Calculations on elemental lithium (Im$\bar{3}$m) (+1.6% biaxial strain parallel to (001)) with DFT-r2SCAN yield a ρ$_{0λ}$ within the basal plane of 9.635 10⁻¹⁶ Ω m², a ρλ along the c-axis of 9.546 10⁻¹⁶ Ω m², a ΔE vs. the undeformed cell of -0.517 meV atom⁻¹ and a mean in-plane stress (negative in compression) of -0.034 GPa.